First-principles data

When Dy2Mn3Co7 (No. 164) (transition: Curie) is calculated with r2SCAN linear response, Monte Carlo, the T_C from linear-response J_ij is 1345 K.
We ran r2SCAN linear response, Monte Carlo on Co2Ni (No. 164) (transition: Curie) and found that its T_C from linear-response J_ij is 1821 K.
We ran r2SCAN linear response, Monte Carlo on Fe7CoRh6 (No. 148) (transition: Curie) and found that its T_C from linear-response J_ij is 1136 K.
When NaFe21O32 (No. 5) (transition: Curie) is calculated with r2SCAN linear response, Monte Carlo, the T_C from linear-response J_ij is 944 K.
When Fe5CoGe2 (Pn-3m) (transition: Curie) is calculated with r2SCAN linear response, Monte Carlo, the T_C from linear-response J_ij is 1100 K.
We ran r2SCAN linear response, Monte Carlo on CoO (C2/m) (transition: Curie) and found that its T_C from linear-response J_ij is 299 K.
We ran r2SCAN linear response, Monte Carlo on Sr2CrTcO6 (R-3) and found that its T_C from linear-response J_ij is 565 K.